Calculated properties

Crystal & Symmetry & System & Method & Remark & Formation energy [eV] \\
\hline
trigonal In8P3As5 & P3m1, trigonal & neutral As vacancy (site 2 of 5), 48-site supercell, all Δμ = 0 relative to the elemental phases & PBEsol & doubtful & 2.13 \\
trigonal intermetallic BaSrAg2Zn2 & P-3m1, trigonal & neutral Zn vacancy, 24-site supercell, all Δμ = 0 relative to the elemental phases & optB88-vdW & doubtful: it includes the strain energy of another functional's geometry & 0.61 \\
Mg2LaPt2 & P4/mmm & neutral Pt-on-La antisite, 30-atom cell, from the pure elements & r2SCAN+D3(BJ)-ATM & - & 2.70 \\
trigonal GaBPSb & P3m1, trigonal & neutral Sb vacancy, 36-site supercell, all Δμ = 0 relative to the elemental phases & HSE06 & doubtful: it includes the strain energy of another functional's geometry & 4.57 \\
tetragonal intermetallic Ag6ZnGa & P4/mmm, tetragonal & neutral Zn self-interstitial, 32-site supercell, all Δμ = 0 relative to the elemental phases & HSE06 & doubtful: it includes the strain energy of another functional's geometry & 2.04 \\
cubic Rb2AgCrCl6 (rubidium silver chromium chloride) & Fm-3m, cubic & neutral Ag-on-Cr antisite, 40-site supercell, all Δμ = 0 relative to the elemental phases & r2SCAN+rVV10 & doubtful & 3.99 \\
trigonal Ga5AlAs6 (gallium aluminum arsenide) & P31m, trigonal & neutral Ga-on-As antisite (site 2 of 3), 36-site supercell, all Δμ = 0 relative to the elemental phases & PBEsol & - & 2.14 \\
orthorhombic Mg2Rh3Si (magnesium rhodium silicide) & Cmmm, orthorhombic & neutral Si-on-Mg antisite (next to 2 Mg, 8 Rh and 4 Si), 36-site supercell, all Δμ = 0 relative to the elemental phases & r²SCAN & - & -0.75 \\
cubic SrAu4Sb (strontium gold antimonide) & F-43m, cubic & neutral O in an interstitial position, 24-site supercell, all Δμ = 0 relative to the elemental phases & MACE-MPA-0 (machine-learned potential) & - & -1.35 \\
Hf6RhSn2 & P-62m & neutral Sn vacancy, 27-atom cell, from the pure elements & HSE06 & doubtful: it includes the strain energy of another functional's geometry & 3.49 \\
tetragonal In2Al3Sb5 (indium aluminum antimonide) & I-4m2, tetragonal & neutral Al vacancy (site 2 of 2), 30-site supercell, all Δμ = 0 relative to the elemental phases & BEEF-vdW & doubtful: it includes the strain energy of another functional's geometry & 1.97 \\
monoclinic In2GaAlP4 (indium gallium aluminum phosphide) & Pc, monoclinic & neutral In-on-P antisite (next to 1 Al, 2 Ga and 1 In), 32-site supercell, all Δμ = 0 relative to the elemental phases & r²SCAN & - & 2.83 \\